Ga₂Al₂Te₃SSe₂ (space group No. 1); r²SCAN; mean distance from Te to its 2 nearest neighbours: 2.606 Å
In₂AlGaTe₄ (space group No. 8); HSE; mean distance from Te to its 2 nearest neighbours: 2.636 Å
Ba₂La₂Cu₂S₄TeSe (space group No. 38); HSE; mean distance from Te to its 2 nearest neighbours: 2.643 Å
PoTe₃Se₈ (space group No. 5); r2SCAN+D3(BJ); mean distance from Te to its 2 nearest neighbours: 2.617 Å; mean distance from Po to its 2 nearest neighbours: 2.725 Å
NaLi3Be2Te4 (space group Cm); HSE; mean distance from Te to its 2 nearest neighbours: 2.475 Å
SbNTe (space group P21/c); rVV10; mean distance from Te to its 2 nearest neighbours: 2.881 Å
AlPOTeSe₂ (space group No. 1); r²SCAN; mean distance from Te to its 2 nearest neighbours: 2.532 Å